First-principles data

With PET-MAD-S 1.6 (machine-learned potential), we obtain for YLiPo2 [#166] (remark: without LO-TO splitting) an ω_max(Γ) of 186 cm-1.

With HSE06, we obtain for Ga5Al2N7 [Imm2] (Imm2 order with 48% unlike pairs) a calculated E_gap of 3.6 eV.

Calculations on SnV2TiS8 [#10] with rVV10 yield a unit-cell parameter a of 6.131 Å, a unit-cell parameter b of 3.442 Å, a c of 11.31 Å, a density of 3.653 g cm⁻³, a mean nearest-neighbour (NN) spacing of 2.428 Å and a conventional unit-cell parameter β of 90.05 deg.

With PET-OMat-S (machine-learned potential), we obtain for lithium trisilicate [#57] (+0.8% uniaxial strain along [100]) an E_strain of 0.203 meV atom⁻¹ and a uniaxial stress σ (positive in tension) of 0.671 GPa.

With r²SCAN, we obtain for TiCoGe [P-62m] (at 2.5 GPa) an optical reflectivity at a wavelength of 589 nm of 56.69 %, an index of refraction n for 589 nm light of 3.486, an extinction coefficient k at 589 nm of 3.475, an index of refraction n for 193 nm light of 1.865 and an extinction coefficient k at 193 nm of 2.047.

Calculations on Ti3ZrSi3Ge [#6] with HSE06 yield a calculated E_gap of 0.0 eV.

With PBEsol, we obtain for AlPt2Pd2 [#139] (+3% uniaxial strain along [100]) an atomic volume of 15 Å³ per atom.

With r2SCAN+D3(BJ), we obtain for tetraiodomethane [#43] a formation energy of 0.3 eV atom⁻¹.

Calculations on Sr4SbAsBr2 [#11] with r²SCAN yield a formation energy of -1.8 eV atom⁻¹.

With PBEsol, we obtain for Al2GaSb3 [#156] a bulk elastic modulus of 53 GPa.

With PBEsol, we obtain for MgPb4S2Se3 [#166] a formation energy of -0.7 eV atom⁻¹.

With SevenNet-l3i5 (machine-learned potential), we obtain for Co7Ru [#187] a lowest optical-branch frequency at the BZ center (negative for an imaginary mode) of 76.86 cm-1.

Calculations on Al2CuNi3 [#156] with MACE-MPA-0 (machine-learned potential) yield a lowest optical-branch frequency at the BZ center (negative for an imaginary mode) of 71.71 cm-1.

With HSE06, we obtain for Zn3HgS2Se2 [#160] an atomic volume of 23 Å³ per atom.

Calculations on YNaRbCsCl6 [#216] (-0.8% biaxial strain in the (001) plane) with HSE06 yield a calculated Eg^dir of 6.546 eV.

Calculations on Nb5WMo4 [P4/mmm] with PBEsol (remark: without LO-TO splitting) yield an ω_max(Γ) of 261 cm-1.